Computed values

[DFT (PBEsol)] CuBS2 (P21), +1.5% axial strain in the [001] direction: mh* (harmonic average over directions) = 1.360 mₑ, E_strained − E_unstrained = 1.508 meV per atom, σ (uniaxial, tension positive) = 2.177 GPa
[hybrid DFT (HSE06)] In3AuCo2Ni4 (Pm), -0.75% equibiaxial strain in (001): net magnetization = 0.62 Bohr magnetons per atom
[RS-DDH] Cu3CoC6N6 (P-31m), same cell size and shape as CoAg3C6N6: calculated smallest direct gap = 4.935 eV
[r2SCAN-L] NiPt2Fe (P4/mmm), +2.25% shear, axes [110] and [001]: average DOS within approximately ±0.2 eV of the Fermi level = 0.784 states/eV per atom, average Fermi velocity = 3.497 10⁵ m/s, spin polarization near EF = -57.29 %, maximum local spin moment = 3.233 Bohr magnetons, E_strained − E_unstrained = 2.187 meV per atom, σ_shear = 2.338 GPa
[DFT (r2SCAN)] Zr4N3 (Cmmm), (001) in-plane biaxial strain of +2.4%, no out-of-plane cell relaxation: mean nearest-neighbour distance = 2.294 Å, shortest N nearest-neighbour distance = 2.274 Å, maximum first-shell bond length around nitrogen = 2.348 Å
[DFT (LDA)] Sn3V2Se10 (P-3m1): calculated bandgap = 0.00 eV
[PBE0] ordered PbS0.6Se0.4 (Immm): calculated bandgap = 1.05 eV
[HSE06+D3] Zr2HfS5Te (P1), -2% equibiaxial strain in (001): calculated smallest direct gap = 1.700 eV, mh* (harmonic average over directions) = 0.354 mₑ, E_strained − E_unstrained = 9.499 meV per atom, mean in-plane normal stress in the tension-positive convention = -3.067 GPa
[vdW-DF3-opt1] cadmium cyanamide (R-3m), -1.6% equibiaxial strain in (0001): E_strained − E_unstrained = 2.955 meV per atom, mean in-plane normal stress in the tension-positive convention = -2.189 GPa
[BEEF-vdW] ordered AlTe0.5Se0.5 (P3m1): ΔEf = -0.52 eV per atom
[DFT (r2SCAN)] Ru2Mn2Ti2ZrHf (P-4m2) (remark: doubtful): volume per atom = 15.4 A^3/atom
[MACE-MPA-0 (machine-learned potential)] Ta2PdGe2 (C2/m): bulk modulus B0 = 185 GPa
[DFT (r2SCAN)] ZnAuAgPd2 (Cmcm): ΔEf = -0.34 eV per atom
[DFT (LDA)] Ge2Bi2S5 (P-3m1), +2.4% equibiaxial strain in (0001): lowest photon energy hν with α ≥ 10 μm⁻¹ = 1.344 eV, reflectivity at 589 nm = 54.93 %, real part of the complex refractive index at 589 nm = 5.896, extinction coefficient κ (λ = 589 nm) = 2.186, real part of the complex refractive index at 193 nm = 0.935, extinction coefficient κ (λ = 193 nm) = 1.466
[DFT (PBEsol)] CrNb4CN4 (I4mm) (remark: doubtful): average DOS within approximately ±0.2 eV of the Fermi level = 0.438 states/eV per atom, maximum local spin moment = 2.335 Bohr magnetons
[vdW-DF-C09] La2GeBr2 (P-3m1): modulus of rigidity (Hill average) = 17.33 GPa, Young's modulus (Voigt–Reuss–Hill average) = 44.17 GPa, c11 = 72.86 GPa, c12 = 27.36 GPa, c13 = 22.47 GPa
[DFT (LDA)] Al3PdIr2Zr3 (P-62m): average DOS within approximately ±0.2 eV of the Fermi level = 0.428 states/eV per atom
[DFT (PBEsol)] IrRu7 (P4/mmm): volume per atom = 13.9 A^3/atom
[PET-OMat-S (machine-learned potential)] Cu5AgNi2 (C2/m), +1% equibiaxial strain in (010): volume per atom = 12.4 A^3/atom
[MGGAC] selenium monosulfide (P1) (remark: doubtful): mh* (harmonic average over directions) = 0.842 mₑ
[GW (G0W0@HSE06)] Al2Ga2As3Sb (R3m), same cell size and shape as Ga2Al2P3Sb: calculated smallest direct gap = 1.647 eV
[r2SCAN+D3(BJ)] Sb3Ga3N5As (P3m1): volume per atom = 17.4 A^3/atom
[PET-OMat-S (machine-learned potential)] TlLa3 (Pm-3m): ΔEf = -0.24 eV per atom
[OFR2] manganese(III) fluoride (Pm-3m), ferromagnetic (110) sheets with alternating magnetization: average DOS within approximately ±0.4 eV of the Fermi level = 0.369 states/eV per atom, maximum local spin moment = 3.572 Bohr magnetons [observed: MnF3 (monoclinic, C2/c): ordered moment = 4 μB (for Mn, 4.2 K)]
[hybrid DFT (HSE06)] MgSiO3 (Pbca), +1.5% shear strain between [010] and [001]: calculated bandgap = 6.68 eV [observed: unstrained MgSiO3 (enstatite, Pbca): band gap = 8.8 eV (300 K, normal-incidence specular reflectance)]
[HISS] PbSn4SiN2 (P2/m) (remark: without LO-TO splitting): highest optical phonon frequency at Γ = 476 1/cm
[PET-OMat-S (machine-learned potential)] AgCuBrI (P3m1): bulk modulus B0 = 34 GPa
[DFT (r2SCAN)] Zr4Pt7Ge6 (Im-3m): ρ = 12.51 g/cm^3, mean nearest-neighbour distance = 2.678 Å, unit-cell parameter a = 8.316 Å, mean radius of the first coordination shell around the platinum site = 2.600 Å
[hybrid DFT (HSE06)] lithium hexafluorotantalate (P42/mcm): average electron effective mass = 3.50 mₑ
[MACE-MPA-0+D3(BJ) (machine-learned potential)] CClSb (I4mm): c11 = 24.09 GPa, c12 = 3.72 GPa, c13 = 2.83 GPa, c33 = 28.46 GPa, c44 = -2.98 GPa
[hybrid DFT (HSE06)] Li10SiP2Se12 (P42mc): average electron effective mass = 0.46 mₑ
[DFT (PBEsol)] AlPbZnZr (Pmmm): ΔEf = -0.15 eV per atom